DFT results

Formula & System & Functional & QTAIM charge of the reacting Cu atom at the transition state [e] & QTAIM charge of the reacting C atom at the transition state [e] & QTAIM charge of the reacting H atom at the transition state [e] \\
\hline
bare Cu(100) & reaction Ru(EtCp)2 → C14H17Ru* + H* (by C-H scission; Ru(EtCp)2 = bis(ethylcyclopentadienyl)ruthenium), 1.01 nm² cell & r²SCAN+rVV10 & 0.22 & -0.30 & -0.07 \\